Computed values

Task: estimate the r2SCAN shifted to the HSE06 gap result for PbSbO(PO4) in P-1.
Answer: direct absorption edge (α = 1 μm⁻¹) 4.54 eV, theoretical absorption onset energy minus bandgap 0.57 eV, direct absorption edge (α = 10 μm⁻¹) 4.80 eV, direct absorption coefficient at 589 nm 0.00 per μm and ideal solar cell efficiency for a 0.5 μm thick absorber with direct absorption only 0.0 %